Simulation summary

crystal & system & theory & remark & Bader charge of Sb (ground state) [e] \\
\hline
OH-terminated amorphous SiO$_2$ (4.1 OH nm⁻²) & Sb atom (in C2H5OSb; bonded to O, and to 2 O of the surface) of the adsorbed product of the step O-H* + O-Sb(OEt)2* → (O)2Sb(OEt)* + EtOH (earlier: Sb(OEt)3 binds at O-H and loses OEt as EtOH), adsorption density 0.69 nm⁻² & r²SCAN on r²SCAN+rVV10 geometries & one small patch, and a learned potential made the glass; the surface is metastable, as it has a lower form; the product may have lower forms & 1.99 \\